DFT results

Crystal  Case  Method  Remark  (+2/+1) charge transition level above the VBM of amorphous In3GaZn2O8 [eV]
Ga_i point defect near the interface of a-HfO2 on a-In3GaZn2O8  0.0 Å into the amorphous In3GaZn2O8 from interface 2, bonded to 4 O at charge +3, bonded to 1 Ga + 3 O at charge +1  HISS  one site in one model; a metastable level in HSE06; the glass itself may hold the carrier; includes a wider rearrangement of the stack; not converged with the cell's size; the same calculation in HSE06 missed its lab check  2.73